A C atom (in a molecule with no bond to the surface; bonded to N and 2 C) of intact adsorbed aniline on amorphous SiO2 with 4.1 Si-CH3 per nm² (coverage 0.69 per nm²) was studied in PBEsol ΔSCF on r²SCAN+rVV10 geometries (remark: its lab check passed, but had no case like this; one small patch, and a learned potential made the glass), where its binding energy E_b of the carbon 1s level with respect to the vacuum level of the surface without adsorbates (calibrated to one measured line) equals 290.10 eV.
Within RPBE on r²SCAN geometries, substitutional Al on the Ta site in amorphous TaC (site average) (remark: not checked against measurements; a learned potential made the glass; some hops don't start from their lowest state; some hops end in hardly any well; sites were chosen for an easy hop of the host's atom) is found to have an activation barrier for a jump into an adjacent vacant Ta site of 0.25 eV.
The reaction Ru(EtCp)2 → Ru(EtCp)* + EtCp* (Ru(EtCp)2 = bis(ethylcyclopentadienyl)ruthenium) at a full inhibitor layer of methanesulfonic acid (bound by MeSO3H → CH3SO3* + ½ H2; 5.4 per nm²), less one molecule per cell, on bare Cu(111) (1.48 nm² cell, gas at 10 Pa) was studied in transition-state theory on r²SCAN+rVV10 (remark: not checked against measurements; a surface atom is drawn up, over an unknown barrier; from a constrained structure, not a true saddle; the final products' energy is unknown; the inhibitors move aside, over an unknown barrier; the reference layer relaxed to a lower form; with estimated vibrations), where its log10 of the net turnover frequency in s⁻¹ at 150 °C, neglecting competing reactions equals -27.0, its log10 of the net turnover frequency in s⁻¹ at 250 °C, neglecting competing reactions equals -22.0 and its log10 of the net turnover frequency in s⁻¹ at 350 °C, neglecting competing reactions equals -18.5.
An In atom (bonded to 4 O at 2.02 to 2.17 Å) in low-density a-InGaZnO₄ model with ρ = 5.24 g·cm⁻³ (defect-free quenched configuration #4) was studied in r²SCAN with semicore states (remark: such values missed their lab check, which had only other elements; a learned potential made the glass), where its ¹¹⁵In C_Q equals 369 MHz.